DFT results

## zincblende aluminum monophosphide [F-43m], interstitial K atom, best-case growth conditions for incorporation, μ_K = -0.47 eV with the elemental standard state as zero
r2SCAN with HSE06 band edges results
remark: a lower state may be missing; not checked against measurements
formation energy at the VBM for charge state +1: 2.69 eV
E_form (E_F at midgap): 3.84 eV

## substrate-free Hf0.5Zr0.5O2 film 6 cation layers thick, cut parallel to the (001) plane of the monoclinic P21/c crystal, layer-ordered Hf/Zr, (2×1) surface cell, no adsorbates, 1 Ba on Hf sites with 1 O vacancy per 53 Å² cell, dopants in the middle layers
r2SCAN on r2SCAN+rVV10 geometries results
remark: not checked against measurements
E_sol(Ba) per Ba, rocksalt BaO absorbed, monoclinic HfO2 expelled: 1.599 eV per Ba

## fluorinated m-HfO2(-111) (18.3 F/nm²), one impact of a neutral 25 eV Ne atom, normal incidence at 0 K, aimed 0.1 Å off the highest Hf, the path missing an F 1.8 Å above the top by 0.54 Å and a top-level Hf by 0.10 Å, z measured downward from the host's highest atom, negative above it
r2SCAN molecular dynamics results
remark: one trajectory, not a mean
instantaneous projectile kinetic energy (t = 33.5 fs): 5.54 eV
instantaneous projectile kinetic energy (t = 43 fs): 4.33 eV
instantaneous projectile kinetic energy (t = 62.9 fs): 4.49 eV
instantaneous projectile kinetic energy (t = 92.2 fs): 4.54 eV
instantaneous projectile kinetic energy (t = 121.9 fs): 4.54 eV
instantaneous projectile kinetic energy (t = 141.5 fs): 4.60 eV

## N diffusion along the coincidence interface of Ru(0001) with Ti(0001), domain matching at 16:13 surface unit cells, 13.9° twist, Ti carrying strains of 2.2% and 2.2%
DFT (PBEsol) results
remark: the same calculation in r2SCAN missed its lab check; an idealized interface
energy of substitutional N relative to the lowest-energy N configuration there: 2.34 eV

## SiI3CH2CHCH2 adsorbed on Co/Si-terminated CoSi2(110)
detailed balance with unit sticking on optB88-vdW//rev-vdW-DF2 results
remark: the same calculation in rev-vdW-DF2 missed its lab check on binding energies
log10 of the thermal desorption rate constant k_des in s⁻¹ at 200 °C: 1.6
log10 of the thermal desorption rate constant k_des in s⁻¹ at 300 °C: 4.9
log10 of the thermal desorption rate constant k_des in s⁻¹ at 400 °C: 7.1

## Sn/AlN(10-10) (single adatom, bare surface)
HSE06+D3(BJ)//r2SCAN+rVV10 results
remark: the same calculation in r2SCAN+rVV10 missed its lab check on metal adatoms
E_ad, free-atom reference (negative for exothermic adsorption): -2.915 eV

## the aqueous cleavage of the In-O bond of In(OH)2(H2O)-OSi(OH)3 (a cluster model of a silicate of In) by H2O2 (keeping its O-O bond), 3 further explicit waters, etchant at 1 mol/L, a path on which the metal first binds the new group
ωB97M-V/SMD//B3LYP-D4 results
remark: this method missed its lab check; includes the metal's uptake of water; the metal may hold too few waters; forms with a further bridge, which can be much lower, were left out
Gibbs free energy of the reactant complex relative to the separated reactants at 25 °C: -34.4 kJ mol⁻¹
Gibbs energy of activation Δ‡G for TS1 measured from the isolated reactants (formation of the In-O bond, 25 °C): -11.1 kJ mol⁻¹
ΔG for forming the first intermediate, with the bond unbroken and a new non-water ligand on the metal, from the separate reactants at 25 °C: -15.7 kJ mol⁻¹
free energy of the second transition state (2 hydrogen transfers) with respect to the isolated reactants at 25 °C: -6.6 kJ mol⁻¹
second-intermediate free energy referenced to the free reactants (bond not yet broken, entering group other than water bonded to the metal, 25 °C): -26.4 kJ mol⁻¹
ΔG‡ of TS3 (step with 2 H transfers) with respect to the separated reactants at 25 °C: 2.7 kJ mol⁻¹

## indium zinc oxide (amorphous, 1 In per 5 Zn), In atom (bonded to 5 O; 3.65 Å from the defect) at an O vacancy holding two H (charge +2; as one H on metal and a hydroxyl; the missing O was bonded to 2 In and 2 Zn; nearest metals Zn at 1.8 Å, In at 2.4 Å, In at 2.4 Å, Zn at 2.8 Å and Zn at 3.6 Å)
r2SCAN meta-GGA results
remark: such values missed their lab check, which had only other elements; a learned potential made the glass
QCC C_Q for In-115: 323 MHz
asymmetry parameter of the nuclear quadrupole interaction: 0.68

## rutile SnO2, clean (110) surface, ordered monolayer of the alcohol C4H10O (R-OH → RO* + H*, R = butyl, H* on a surface anion), areal density 3.11 nm⁻², 2-molecule supercell
optB88-vdW on rev-vdW-DF2 geometries results
remark: not checked against measurements; sensitive to the slab's thickness
energy change per molecule on reaction of the gas with the uncoated surface (negative if energy is released): -2.16 eV

## first intermediate in the aqueous cleavage of the Si-N bond of Si(CH3)(NH2)2-NHSiH3 (a cluster model of SiCN) by F⁻ with NH4⁺, 3 further explicit waters, etchant at 1 mol/L, its parts already together, associative path; at this point: adduct
B3LYP-D4/C-PCM results
silicon–nitrogen separation along the bond to the leaving group: 1.744 Å
length of the new Si-F bond: 1.741 Å
entering group–reaction centre–leaving group bond angle: 90 °

## amorphous In-Ga-Zn-O (In:Ga:Zn = 3:1:1), Ga atom (bonded to 5 O; to 6 O without the defect; 2.21 Å from the defect) at an O vacancy holding one H (charge +1; as H on metal; the missing O was bonded to 1 In and 2 Ga; nearest metals Ga at 1.9 Å, Ga at 2.2 Å, In at 2.8 Å, In at 3.4 Å and In at 3.5 Å)
HSE06 on r2SCAN geometries results
remark: such values missed their lab check; a learned potential made the glass
⁷¹Ga C_Q: 21.5 MHz

## nickel monoaluminide [Pm-3m], Mn_Al–O_Ni pair with O off-center, CsCl prototype, 108 sites in the supercell, d = 3.24 Å, site distance 2.48 Å, common host neighbours: 1, 4 Al + 1 Ni around O
r2SCAN meta-GGA results
closest O-Al contact: 1.98 Å
off-center displacement of O: 1.17 Å

## wolfram [Im-3m], Be diffusion via vacancies, replacing tungsten, with a tungsten-site vacancy as its partner
RPBE on r2SCAN geometries results
remark: the same calculation in r2SCAN missed its lab check on differences between solutes
Q with thermal equilibrium vacancies: 4.87 eV
activation energy of diffusion at a fixed vacancy concentration: 1.63 eV

## Al(CH3)2Cl* → Al(CH3)2* + Cl* over Al-terminated Al3Ta(110) in the presence of 8.6 CH3O per nm², simulation cell of 1.4 nm² in the surface plane
r2SCAN+rVV10//rev-vdW-DF2 results
remark: the same calculation in rev-vdW-DF2 missed its lab check on clean surfaces' barriers; the layer has a lower arrangement that the search missed; the saddle has no imaginary mode on a rigid slab; the surface itself rearranges; the layer rearranges into a higher form than its reference, and a lower one may exist
energy of the activated complex relative to the reactant in the gas phase: 1.50 eV

## c-boron nitride, La substituting for B, q = +2, defect density 1×10²⁰ cm⁻³, without phonon-carrier scattering
HSE06 (partly with r2SCAN force constants) + T-matrix and Boltzmann transport results
remark: the same calculation in r2SCAN missed its lab check on dopants that give free carriers; the defect's scattering is probably a little low; from a small supercell, whose images affect the defect strongly
loss of lattice thermal conductivity (LTC) at 300 K: 71 %
Δ(1/κ) at 300 K: 2.7 m K/kW

## crystalline ZnTe (F-43m) containing 6.25 Br_Te impurities per hundred Te sites (1.1×10²¹ cm⁻³), neutral dopants in a periodic supercell, lattice constants fixed at the undoped r2SCAN+rVV10 values, without SOC
r2SCAN meta-GGA results
remark: the same calculation in HSE06 missed its lab check; the sampled k-points may miss some valleys
increase in the absorption threshold energy on adding the same number of electrons to the undoped host in jellium: 0.759 eV
optical effective mass of the undoped host with the same number of electrons added in a jellium background: 0.282 mₑ
unscreened plasma frequency of the undoped host with the same number of electrons in a jellium background: 2.33 eV